Compound; Space group; Method; Volume [Å³/atom]
Li3SnSb3Te7; R3; DFT-r2SCAN; 30
Eu3Cu2In9; Immm; DFT-r2SCAN; 25
CaNi2O4; Pbcm, no. 57; DFT-r2SCAN; 10
ScGaSi; Cmcm, no. 63; DFT-PBEsol; 17